| crystal | symmetry | case | functional | remark | result |
|---|---|---|---|---|---|
| NiTi2S2Se2 | Cm | - | DFT (PBE) | - | density of states within about 0.2 eV of the Fermi level 0.384 states/eV per atom |
| ordered Hf₀.₂₅Ti₀.₇₅O₂ | No. 12 | -0.75% uniaxial deformation along [001] | DFT (PBE) | doubtful | mean electron effective mass 0.96 electron masses |
| ScBiO3 | Cc | -1.2% biaxial strain in the (100) plane | DFT (PBE) | - | theoretical smallest direct gap 2.699 eV |
| Pb2BiTaO6 | P4/mmm | - | MACE-MPA-0 (machine-learned potential) | without LO-TO splitting | highest zone-center phonon frequency 759 cm⁻¹ |
| ordered Mg₀.₅Zn₀.₅O | No. 8 | +0.75% uniaxial deformation along [100] | DFT (PBE) | - | volume 12.3 Å³ per atom |
| AlFe₆Zr₄Sb | No. 164 | spin-paired calculation | LAK | - | theoretical band gap 0.00 eV |
| In₂B₃N₅ | No. 160 | - | rSCAN | doubtful: so small a gap may close between the k-points | theoretical band gap 0.07 eV |
| VNbO4 | Pmma | spins alternating (010) planes | PBE+U | - | net magnetic moment 0.00 μB per atom |
| SiSn | P3m1 | -1.5% biaxial strain in the (0001) plane | HSE06 hybrid DFT | - | theoretical smallest direct gap 1.042 eV |
| Zr₅CN₄ | No. 87 | - | r2SCAN meta-GGA | doubtful | mean distance to the nearest neighbour 2.293 Å; lattice constant a 7.301 Å |
| Co₅Ir | No. 38 | - | DFT (PBEsol) | - | density of states within about 0.2 eV of the Fermi level 1.103 states/eV per atom; spin polarisation near the Fermi level -24.10 %; largest spin moment on one atom 1.822 μB |
| GeSi2N4 | Pm | +1.5% shear strain between [010] and [100] | GFN1-xTB (tight binding) | - | theoretical band gap 3.73 eV |